* Cs2CeInCl6 (Fm-3m): DFT-r2SCAN maximum local moment m<sub>max</sub> 1.00 μ_B, magnetic polarization J 0.03 T, energy change from FM to the most stable non-FM ordering 0.0 meV per magnetic atom
* CdMn<sub>3</sub>Te<sub>4</sub> (P-4m2): DFT-r2SCAN mass density 5.06 g/cc, atomization energy per atom 3.06 eV/atom
* sodium hexachlorozirconate (Pnnm): DFT-PBE compression modulus 10 GPa
* GdZrN<sub>2</sub> (R-3m): DFT-PBE average volume per atom 13.5 A^3/atom